{"formula": "wurtzite GaN with Ca on 25% of the cation sites and Ta on 12.5% of the cation sites", "case": "stress-free, one quasi-random Ga30Ca12Ta6N48 cell", "xc": "DFT-PBEsol", "remark": "not checked against measurements", "cell length a [angstrom]": 3.357, "cell length c [angstrom]": 5.401}
{"formula": "Ca/Hf co-substituted GaN in the layered hexagonal phase, kept flat, with cation-site fractions of 12.5% and 12.5%, respectively", "case": "cell and ions relaxed to zero stress, single Ga36Ca6Hf6N48 SQS cell", "xc": "DFT-PBEsol", "remark": "not checked against measurements", "cell length a [angstrom]": 3.450, "cell length c [angstrom]": 4.675}
{"formula": "rutile cell of 8 TiO2 formula units in which tin replaces 1 of the titanium atoms", "case": "(101)-oriented film, in-plane lattice fixed to that of MoO2, space group P1, axes as in undistorted rutile", "xc": "r2SCAN+rVV10", "remark": "not checked against measurements; for one orientation of the dopants", "a-axis length [angstrom]": 4.632, "unit-cell edge length b [angstrom]": 4.848, "unit-cell dimension c [angstrom]": 2.956, "cell volume per formula unit [Å³]": 33.17, "largest deviation of α, β or γ from 90° [°]": 2.2}
{"formula": "TiO2 (anatase, 16 f.u.) with Mg on 1 of the Ti sites and F on 2 of the O sites", "case": "relaxed to zero stress, lowest-energy configuration sampled, SG C2, axes as in ideal anatase, a ≤ b", "xc": "r2SCAN+rVV10", "remark": "not checked against measurements", "a-axis length [angstrom]": 3.782, "unit-cell edge length b [angstrom]": 3.782, "unit-cell dimension c [angstrom]": 9.544, "cell volume per formula unit [Å³]": 34.13}
{"formula": "zinc blende AlN with Mg on 16.7% of the cation sites and Ti on 16.7% of the cation sites", "case": "stress-free, one quasi-random Al32Mg8Ti8N48 cell", "xc": "r2SCAN+rVV10", "remark": "not checked against measurements", "cell length a [angstrom]": 4.454}
{"formula": "LaRuGe3", "sg": "I4mm, No. 107", "xc": "DFT (r2SCAN)", "cell length a [angstrom]": 4.434, "cell length c [angstrom]": 10.149}
{"formula": "rock salt-type AlN:Ca,V (33.3% Ca, 16.7% V, relative to all cations)", "case": "cell and ions relaxed to zero stress, single Al24Ca16V8N48 SQS cell", "xc": "r2SCAN+rVV10", "remark": "not checked against measurements", "cell length a [angstrom]": 4.438}
{"formula": "Ni (nickel)", "sg": "Fm-3m, No. 225", "experimental value": "a = 3.524 Å (fcc)", "xc": "RPBE", "cell length a [angstrom]": 3.554}
{"formula": "AlB2-type VB2", "sg": "P6/mmm", "experimental value": "a = 2.998, c = 3.056 Å (C32, V-rich)", "xc": "RPBE", "cell length a [angstrom]": 3.0118, "cell length c [angstrom]": 3.0479}
{"formula": "Sm-substituted polar orthorhombic HfO2 with Sm on 6.25% of cation sites and 1.56% of the O sites vacant to compensate it", "case": "cell and ions relaxed to zero stress, single Hf30Sm2O63 SQS cell", "xc": "hybrid DFT (HSE06)", "remark": "not checked against measurements", "cell length a [angstrom]": 5.269, "cell parameter b [angstrom]": 5.056, "cell length c [angstrom]": 5.097}
{"formula": "rock salt-type AlN:Mg,Ta (4.17% Mg, 2.08% Ta, relative to all cations)", "case": "cell and ions relaxed to zero stress, single Al45Mg2TaN48 SQS cell", "xc": "r2SCAN+rVV10", "remark": "not checked against measurements", "cell length a [angstrom]": 4.058}
{"formula": "wurtzite ZnO with Be on 8.33% of the cation sites", "case": "(0001) film at -1% biaxial strain, one quasi-random Zn44Be4O48 cell", "xc": "DFT-PBEsol", "remark": "not checked against measurements", "cell length a [angstrom]": 3.150, "cell length c [angstrom]": 5.189}